Simulation summary

Calculations on Al₂Ga₂N₂PAs [Pm] with TM (remark: doubtful: it includes the strain energy of another functional's geometry) yield an energy relative to the Cm order of -0.604 meV/atom.